Computed values

With PBEsol, we obtain for Al12CoNi2 (C2/m) (remark: doubtful: the cell and its end members may not have kept one structure) a mixing energy relative to Al$_4$Co and Al$_4$Ni in the Cmmm structure of 43.62 meV/atom.